{"compound": "α-silicon nitride", "space_group": "P31c, trigonal", "system": "point defect La_Si, on the 6c site with 4 N neighbours at a mean 1.74 Å", "method": "G0W0@r2SCAN + r2SCAN relaxation energies", "remark": "less sure for a partly filled d or f shell; a charge may not be stable; an unsure finite-size correction; the carriers may be the host's own; the host's gap may be too narrow; not converged with the cell's size; not checked against measurements", "(+3/+2) defect level above the top of the valence band [eV]": 0.40}
{"compound": "bare (100) face of TiN", "system": "reaction SiH3(NSi2H6) → SiH2(NSi2H6)* + H*, 1.16 nm² cell", "method": "optB88-vdW//r2SCAN+rVV10", "remark": "r2SCAN+rVV10 missed its lab check on barriers", "activation energy from the adsorbed state [eV]": 1.05, "transition-state energy relative to the separated reactants [eV]": -0.55}
{"compound": "CFCl + F⁺ + 2e⁻ channel in the electron ionization of gas-phase CF₂Cl", "method": "ωB97M-V//ωB97X-D3(BJ)", "remark": "not checked against measurements", "0 K thermochemical threshold energy [eV]": 21.34}
{"compound": "a-InZnO (In:Zn = 1:1)", "system": "O atom (bonded to 3 In and 1 Zn; 3.29 Å from the defect) at an O vacancy (charge +2; the missing O was bonded to 1 In and 3 Zn; nearest metals Zn at 2.3 Å, Zn at 2.3 Å, Zn at 2.5 Å, In at 2.5 Å and Zn at 3.0 Å)", "method": "LAK on r2SCAN geometries", "remark": "such values missed their lab check; a learned potential made the glass", "¹⁷O QCC (C_Q) [MHz]": 2.02}
{"compound": "gaseous OsH3", "system": "name: osmium trihydride", "method": "binary-encounter-Bethe (BEB) theory on Hartree-Fock orbitals with an ωB97M-V threshold", "remark": "not checked against measurements; Hartree-Fock's electronic state may differ from DFT's", "total EI cross section (10 eV) [Å²]": 0.177, "total EI cross section (12 eV) [Å²]": 0.582, "total EI cross section (15 eV) [Å²]": 1.81, "total EI cross section (20 eV) [Å²]": 3.82, "total EI cross section (30 eV) [Å²]": 6.15, "total EI cross section (50 eV) [Å²]": 7.65}
{"compound": "W", "space_group": "Im-3m", "system": "interstitial S at the 1/2⟨111⟩ edge dislocation, Burgers vector 1/2⟨111⟩, line along ⟨112⟩, glide plane (110), one defect per 7.7 Å of line", "method": "PBEsol", "shortest bond length of S at the dislocation core [Å]": 2.27, "q_Löwdin(S) at the dislocation core [e]": 0.17, "distance from the dislocation core center to the most stable site [Å]": 1.7, "excess Voronoi volume of its most stable site in the clean dislocation core [%]": 7.8}
{"compound": "reaction Ta(N(CH3)2)5(NH2)* → Ta(N(CH3)2)5(NH)* + H* on N-terminated ε-TaN(10-11)", "method": "rev-vdW-DF2", "transition-state N–H bond length for the bond being broken [Å]": 1.37, "rigid-slab imaginary frequency at the first-order saddle point, given as a positive number [cm-1]": 1563, "q_Bader(ads) at the TS [e]": -0.71, "ZPE difference between transition state and initial state [eV]": -0.11}
{"compound": "the gas-phase dissociation GaCpMe2 → GaMe2 + Cp", "method": "B2GP-PLYP-D3(BJ)//ωB97X-D3(BJ)", "remark": "not checked against measurements", "0 K bond dissociation energy [eV]": 3.06}
{"compound": "one Mg atom on free-standing pristine monolayer 1T-HfS2", "method": "HSE06+rVV10 on r2SCAN+rVV10 geometries", "remark": "not checked against measurements; may not be converged", "permeation barrier across the sheet, referenced to the landing site [eV]": 4.01}
{"compound": "surface step SiH₂CH₃(ads) → SiHCH₃(ads) + H(ads) on CsCl-structured RuSi(110) with mixed Ru/Si termination", "method": "harmonic transition-state theory on optB88-vdW//rev-vdW-DF2", "remark": "the same calculation in rev-vdW-DF2 missed its lab check on barriers", "base-10 logarithm of the forward reaction rate constant in s⁻¹ at 200 °C": 7.0, "base-10 logarithm of the forward reaction rate constant in s⁻¹ at 300 °C": 8.1, "base-10 logarithm of the forward reaction rate constant in s⁻¹ at 400 °C": 9.0, "log10(k_rev/s⁻¹) at 300 °C, per site at unit coverages": 10.1}
{"compound": "hydroxylated α-Al₂O₃(0001) slab carrying 15.3 bridging OH groups per square nanometer of surface", "system": "O atom (in C3H7AlO; bonded to C and Al) of the adsorbed product of the step O-H* + O-AlMe(OiPr)* → (O)2Al(OiPr)* + CH4 (earlier: AlMe2(OiPr) monomer binds at O-H and loses Me as CH4), coverage 0.73 per nm²", "method": "r2SCAN+rVV10", "remark": "the product may have lower forms", "r(O-C) [Å]": 1.41, "r(O-Al) [Å]": 1.69, "height above the topmost non-hydrogen atom of the adsorbate-free surface [Å]": 2.7}
{"compound": "unsupported 8-cation-layer Hf₀.₅Zr₀.₅O₂ (110) slab cleaved from the tetragonal P42/nmc phase", "system": "indexed on a 3.6 × 3.6 × 5.2 Å cell, Hf and Zr in alternate planes, with 2 × (O replaced by 2 F) on each face per 26 Å² cell", "method": "r2SCAN+rVV10", "remark": "not checked against measurements; it may have no barrier to the lower form; only metastable", "average bond length of 2-fold coordinated F at the surface with the lower vacuum level [Å]": 2.11, "⟨q_Bader⟩ of F bound to 2 cations at the lower-E_vac surface [e]": -0.74, "average bond length of 3-fold coordinated O at the surface with the lower vacuum level [Å]": 2.10, "⟨q_Bader⟩ of O bound to 3 cations at the lower-E_vac surface [e]": -1.32}
{"compound": "a-InGaZnO₄ obtained at a quenching rate of 3 K ps⁻¹", "system": "O atom (of a hydroxyl; neighbours Zn at 2.02 Å (which has 4 O), In at 2.17 Å (5 O), In at 2.32 Å (5 O); H at 0.990 Å; 0.99 Å from the defect) at interstitial H (charge -1; as a hydroxyl; nearest metals In at 2.5 Å, Zn at 2.6 Å, In at 2.6 Å, Ga at 2.8 Å and Zn at 2.8 Å)", "method": "HSE06 ΔSCF on r2SCAN geometries", "remark": "a learned potential made the glass; it may ionize in a larger cell; metals trap two of the electrons, and in HSE06 such forms are almost never as stable as charge +1; without the cell's charged background, about 0.2 eV higher per unit of positive charge", "core-electron binding energy shift ΔCEBE of O 1s from the O mean in the defect-free film [eV]": 1.74}
{"compound": "dimerized Si(100) (2×1) with a monolayer of H, one on each dimer atom", "system": "adsorbed product of the step Si-H* + SiH2I2 → Si-SiH2I* + HI, coverage 0.85 per nm²", "method": "r2SCAN on r2SCAN+rVV10 geometries", "remark": "the product may have lower forms", "vacuum level with the adsorbate relative to that of the adsorbate-free surface [eV]": 0.12}
{"compound": "Ir(111) with 5.9 Cl per nm² on its terrace", "system": "etch step *IrCl3 + *Cl → IrCl4(g) (the Ir is an adatom, and takes Cl from the terrace), 1.02 nm² cell", "method": "transition-state theory on r2SCAN+rVV10", "remark": "not checked against measurements; the products lie above the transition state", "log10[k(25 °C)/s⁻¹] for crossing the barrier": 4.3, "log10[k(250 °C)/s⁻¹] for crossing the barrier": 7.9, "log10[k(600 °C)/s⁻¹] for crossing the barrier": 9.8}
{"compound": "amorphous In-Ga-Zn-O (In:Ga:Zn = 3:1:2)", "system": "Zn atom (neighbours O at 1.95, 1.95 and 1.98 Å; H at 1.68 Å; nearest metal Ga at 3.15 Å; 1.68 Å from the defect) at interstitial H (charge 0; as H on metal; nearest metals Zn at 1.7 Å, Zn at 1.8 Å, Zn at 3.0 Å, In at 3.6 Å and In at 3.7 Å)", "method": "HSE06 on r2SCAN geometries", "remark": "a learned potential made the glass; the structure isn't a minimum in HSE06; the isotropic part lacks core polarization; this form is never the stable one in HSE06", "zinc-67 isotropic hyperfine constant [MHz]": 15.8, "⁶⁷Zn HFC tensor principal value of least magnitude [MHz]": 4.5, "⁶⁷Zn hyperfine coupling A_yy (intermediate-magnitude principal value) [MHz]": 13.6, "⁶⁷Zn hyperfine principal value (largest in magnitude) [MHz]": 29.2}
{"compound": "zirconium carbide", "space_group": "Fm3̄m, cubic", "system": "copper diffusing by the vacancy mechanism, on C's site, paired with a vacancy of C", "method": "PBEsol on r2SCAN geometries", "remark": "not checked against measurements; activation energies built on it missed their lab check", "activation energy for migration in three dimensions [eV]": 2.93, "maximum saddle-point energy of the dopant-moving jumps, with the lowest dopant–vacancy pair as zero [eV]": 1.51}
{"compound": "CHCHCHCHCCHC adsorbed on the Ni(111) surface", "method": "optB88-vdW//rev-vdW-DF2", "remark": "the same calculation in rev-vdW-DF2 missed its lab check", "formation energy with CH₄(g) and H₂(g) as reference states [eV]": 7.64}
{"compound": "amorphous In-Ga-Zn-O (In:Ga:Zn = 2:1:1)", "system": "O atom (bonded to 2 Ga and 1 Zn at 1.85 to 2.06 Å), defect-free, quenched sample 1", "method": "HSE06 on r2SCAN geometries", "remark": "such values missed their lab check; a learned potential made the glass", "¹⁷O QCC (C_Q) [MHz]": 4.61}
{"compound": "wurtzite aluminum nitride", "system": "point defect C_Al", "method": "DD-RSH-CAM", "remark": "a charge may not be stable; this method missed its lab check on levels", "zero-phonon line for hole capture in charge state 0 [eV]": 4.48, "d_FC (hole capture, initial charge state 0) [eV]": 1.34, "⟨ħω⟩ (h⁺ capture, initial q = 0) [meV]": 82, "Huang–Rhys factor (lower bound) for hole capture in the 0 charge state": 16.3, "classical hole capture barrier (q = 0) [eV]": 1.83, "free-to-bound emission peak (radiative hole capture, initial q = 0) [eV]": 3.14}
{"compound": "the gas-phase reaction GaBr3(AsH3) → GaBr3 + AsH3", "method": "a collision-limit estimate on ωB97M(2)//PBE0-D3(BJ)", "remark": "not checked against measurements; at the collision or kT/h limit", "log₁₀ of the upper-bound high-pressure-limit rate coefficient in s⁻¹ at 400 °C": 13.1}
{"compound": "surface reaction SiClI₂* → SiI₂* + Cl* on the Si-terminated IrSi(011) surface (axes b < a < c)", "method": "RPBE//rev-vdW-DF2", "remark": "not checked against measurements", "reaction energy relative to isolated adsorbed species, without coadsorbate interactions [eV]": -0.72}
{"compound": "fcc rhodium metal", "system": "v_Rh–Co_Rh complex, in the lowest form on its migration path", "method": "PBEsol", "site-projected magnetic moment at the solute, μ_solute [μ_B]": 1.6, "total magnetization change on defect formation [μ_B]": 2.0}
{"compound": "gaseous Ni(CO)3(PH3)", "system": "name: tricarbonyl(phosphine)nickel", "method": "ωB97M-V//ωB97X-D3(BJ)", "E(cation, optimized) − E(cation, neutral geometry) [eV]": -0.61}
{"compound": "Y-O hydrolysis step in acidic wet etching of Y₂O₃ (modeled by the Y(OH)F(H₂O)-OY(OH)₂(H₂O) cluster) with aqueous H₃O⁺", "system": "3 further explicit waters, etchant at 1 mol/L, hydrolysis", "method": "LC-ωPBE-D3(BJ)/SMD//B3LYP-D4", "remark": "this method missed its lab check; the change with temperature is unreliable; the metal has fewer neighbors than in many solids, so may react far more easily than its film; the metal may hold too few waters; ωB97M-V's barriers on metals are below measured ones; forms with a further bridge, which can be much lower, were left out", "log10 of the Eyring rate constant per bond (s⁻¹) at 80 °C and 1 M etchant": 5.8, "log10 of the Eyring rate constant per bond (s⁻¹) at 160 °C and 1 M etchant": 6.9}
{"compound": "interstitial H in amorphous In-Ga oxide (In:Ga = 1:5)", "system": "charge +1, as a hydroxyl whose O is bonded to Ga at 1.84 Å, Ga at 1.89 Å, with the next O 1.52 Å from H", "method": "r2SCAN", "remark": "a learned potential made the glass; this method's wavenumbers just missed their lab check", "harmonic O-H stretching frequency [cm-1]": 2553, "bond length d(O-H) [Å]": 1.026, "Q_B(H) [e]": 0.65}
{"compound": "amorphous In-Ga-Zn-O (In:Ga:Zn = 2:2:1)", "system": "O atom (bonded to 1 In, 1 Ga and 1 Zn at 1.89 to 2.12 Å) (the lower in coupling of 2 such), defect-free, quenched sample 6", "method": "LAK on r2SCAN geometries", "remark": "such values missed their lab check; a learned potential made the glass", "¹⁷O QCC (C_Q) [MHz]": 5.19}
{"compound": "ullmannite-type PdSbTe", "system": "r2SCAN structure", "method": "r2SCAN + spin-orbit coupling", "average Fermi velocity [×10⁵ m/s]": 5.46}
{"compound": "Ge dangling-bond defect of the Ge_2O≡Ge type near the interface of GeO₂ on Ge(001)", "system": "0.9 Å into the Ge from interface 1, total charge +1, reaction: Ge-H → bare Ge + H in a nearby bond", "method": "r2SCAN + harmonic transition-state theory", "remark": "one path at one site in one model; more than one step, with one saddle converged; a carrier stays in the bands, so the reacting atoms have another charge; only H's modes are counted; no tunnelling; not checked against measurements", "k_H/k_D for the forward reaction at 125 °C": 2.0, "k_H/k_D for the forward reaction at 400 °C": 1.7, "deuterium kinetic isotope effect (k_H/k_D) for the backward reaction at 125 °C": 1.5, "deuterium kinetic isotope effect (k_H/k_D) for the backward reaction at 400 °C": 1.5}
{"compound": "4H-SiC", "space_group": "P63mc", "system": "P on Si's site next to interstitial O, 4H polytype, charge 0, spin 1/2, on the hexagonal site of Si, about Cs symmetry, nucleus: C with 4 Si at 1.88 to 1.90 Å, 3.52 Å from the atom with the most spin, mean of 2 alike", "method": "DD-PBE0 on HSE06 geometries", "remark": "this charge is never the stable one", "A_iso(¹³C) [MHz]": 20.9, "anisotropic ¹³C HFC A_aniso (A∥ = A_iso + 2A_aniso) [MHz]": 0.27, "spin density integrated over the atom's Voronoi cell [electrons]": 0.005}
{"compound": "an isolated pair of neutral Zn and Rh atoms", "system": "lowest electronic state found, relative to the separate atoms", "method": "scalar-relativistic MP2", "remark": "not checked against measurements", "interaction energy at a separation of 1.3 Å [eV]": 33.75, "interaction energy at a separation of 1.4 Å [eV]": 20.81, "interaction energy at a separation of 1.5 Å [eV]": 12.61, "interaction energy at a separation of 1.6 Å [eV]": 7.360, "interaction energy at a separation of 1.8 Å [eV]": 1.436, "interaction energy at a separation of 2 Å [eV]": -0.782}
{"compound": "substitutional Cl on the O site in amorphous Ga-Zn-O (Ga:Zn = 5:1)", "system": "at an O site originally bonded to Ga at 1.84 Å, Ga at 1.92 Å, Ga at 1.96 Å", "method": "r2SCAN", "remark": "a learned potential made the glass; not checked against measurements; one site in one model", "energy of reaction of ½Cl₂ with the oxygen vacancy of charge 0 to give a filled site of charge +1 (Fermi level at the bottom of the conduction band, negative if energetically favourable) [eV]": -1.88, "energy of reaction of ½Cl₂ with the oxygen vacancy of charge +2 to give a filled site of charge +1 (Fermi level at the bottom of the conduction band, negative if energetically favourable) [eV]": -1.68}